orthorhombic Al5NiPt2CuCo [Amm2] / r2SCAN meta-GGA / net moment: 0.10 μB per atom
monoclinic Mn-Cu-Zn compound MnCu2Zn6 [C2/m], (010) face, 3.8 Å film / HSE12 (remark: not the ground state) / net moment: 0.48 μB per atom
monoclinic nickel metasilicate [C2/c] / DFT (PBEsol) / net moment: 0.40 μB per atom
WCoRh [Imm2] / r2SCAN meta-GGA / net moment: 0.49 μB per atom
orthorhombic Ni-Pd-Al compound Ni4Pd3Al [Fmmm] / HSEsol / net moment: 0.41 μB per atom
Pu4Bi3Sb [Pm-3m] / DFT-LDA / net moment: 2.52 μB per atom
Co3Ni [Pmmn] / r2SCAN meta-GGA / net moment: 1.48 μB per atom
Mn5Ga6 [Immm] / EV93 / net moment: 1.27 μB per atom
cubic Nb-Mn-Ir-Al compound NbMnIrAl [F-43m], (110) face, 8.6 Å film / HISS / net moment: 0.50 μB per atom
fergusonite dysprosium niobate, (010) face, 10.9 Å film / DFT (PBEsol) / net moment: 0.83 μB per atom
TiVO4 [P21/m] / r2SCAN meta-GGA / net moment: 0.17 μB per atom
hexagonal Ni-Co compound Ni3Co [P63/mmc] / r2SCAN+rVV10 / net moment: 1.04 μB per atom [expt.: Ni3Co (Fm-3m): saturation moment per atom 0.9 μB (extrapolated to 0 K and infinite field, magnetic induction)]